When Po3TeSe8 (P2/m, monoclinic) is calculated with rVV10, the shear modulus (Hill average) is 14.77 GPa, the Young's modulus (Hill average) is 38.47 GPa, the highest zone-centre vibration of the computed cell is 190.2 cm⁻¹, the energy of mixing from TeSe2 and PoSe2 in the R-3m structure is 1.661 meV/atom and the Poisson's ratio (Hill average) is 0.302.
We ran HISS on ordered Mg0.5Zn0.5Se (R-3m, rhombohedral) and found that its volume is 19.6 Å³ per atom.
When Ti4C2SbP (P-6m2, hexagonal) is calculated with SCAN, the calculated band gap is 0.00 eV.
When beta1-Cu3Al (Fm-3m) (+0.75% uniaxial strain along [111]) is calculated with BLYP (remark: without LO-TO splitting), the highest zone-center phonon is 262 cm⁻¹.
We ran r²SCAN+rVV10 on MgGeZn2S4 (Pmm2, orthorhombic) and found that its hole mass (harmonic mean over directions) is 0.746 m_e.
We ran r²SCAN+D3(BJ) on Ga3Al4As7 (R3m, rhombohedral) and found that its formation energy is -0.53 eV per atom.
We ran DFT-HSE06 on YAgOSe (P4/nmm, tetragonal) and found that its density is 6.636 g/cm³, its mean distance to the nearest neighbour is 2.511 Å, its lattice constant a is 3.947 Å, its lattice constant c is 9.370 Å and its mean distance from the Y site to its 4 nearest neighbours is 2.247 Å.
When Ta2Al (I4/mmm, tetragonal) is calculated with DFT-r2SCAN, the volume is 17.3 Å³ per atom.
When AgMgInS3 (Cm, monoclinic) is calculated with DFT-PBEsol (remark: doubtful), the static dielectric constant is 9.3.
We ran DFT-r2SCAN on HgPbF6 (R-3) and found that its volume is 15.9 Å³ per atom.
When Hf2GaSb3 (P-4m2, tetragonal) (1.5 GPa) is calculated with vdW-DF3-opt2, the volume is 21.8 Å³ per atom.
We ran DFT-HSE06 on PtNiCu2 (P4/mmm, tetragonal) and found that its density of states within about 0.4 eV of the Fermi level is 0.486 states/eV per atom.
When Hf3TiN (Pm-3m, cubic) is calculated with DFT-r2SCAN, the lattice constant a is 4.440 Å, the density is 11.33 g/cm³ and the mean distance to the nearest neighbour is 2.404 Å.
We ran vdW-DF-cx on MgRh6Si4 (P-6m2, hexagonal) and found that its volume is 14.2 Å³ per atom.
We ran MACE-MPA-0 (machine-learned potential) on Y2AsN (P4/mmm) (at 5 GPa) (remark: without LO-TO splitting) and found that its highest zone-center phonon is 301 cm⁻¹.
We ran DFT-HSE06 on NaLi2YP2 (P-3m1, trigonal) and found that its formation energy is -1.04 eV per atom.